DFT results

formula & case & method & remark & Al-H bond length in the transition state (breaking bond) [angstrom] & magnitude of the TS imaginary frequency with the slab atoms held fixed [cm^-1] & net Bader charge of the adsorbate at the transition state [e] & change in forward activation energy on including zero-point energy [eV] \\
\hline
decomposition of adsorbed AlH to Al and H adatoms over aluminum-terminated Al3Ti(110) & - & rev-vdW-DF2 & - & 2.56 & 345 & -0.54 & -0.04 \\
the reaction AlH(CH3)2Cl* → Al(CH3)2Cl* + H* on Al/Ni-terminated NiAl(110) & - & rev-vdW-DF2 & the saddle is mainly another motion than the bond's breaking & 1.75 & 126 & -0.83 & -0.03 \\
decomposition of chemisorbed or physisorbed AlH2F to surface-bound AlHF and H on Al/Rh-terminated RhAl(110) & - & rev-vdW-DF2 & - & 2.39 & 309 & 0.69 & -0.03 \\
decomposition of surface-bound AlH2Br to surface-bound AlHBr and hydrogen adatom on W(110) & - & rev-vdW-DF2 & - & 1.91 & 215 & -0.27 & -0.04 \\
reaction AlH(Me-amd)* → Al(Me-amd)* + H* on Ir(111) & Me-amd: N,N'-dimethylacetamidinate & rev-vdW-DF2 & - & 2.99 & 254 & 1.29 & -0.08 \\
the reaction AlH2(acac)* → AlH(acac)* + H* on Ru(0001) & acac: acetylacetonate & rev-vdW-DF2 & - & 2.29 & 383 & 0.57 & -0.06 \\
reaction AlH(N(CH3)2)* → Al(N(CH3)2)* + H* on Al-terminated θ-CuAl2(001) & - & rev-vdW-DF2 & - & 2.67 & 74 & -1.05 & -0.04 \\
reaction AlH2(Cp)* → AlH(Cp)* + H* on Al-terminated Al3Ta(110) & - & rev-vdW-DF2 & - & 3.10 & 391 & -1.23 & -0.08 \\
reaction AlH2(hfac)* → AlH(hfac)* + H* on Rh(111) & hfac: hexafluoroacetylacetonate & rev-vdW-DF2 & the barrier may be too low, as DFT didn't follow the whole path & 2.33 & 365 & 0.01 & -0.04 \\
AlH2(N(CH3)3)(ads) → AlH(N(CH3)3)(ads) + H(ads) on Co(0001) & - & rev-vdW-DF2 & - & 2.16 & 396 & 1.00 & -0.06 \\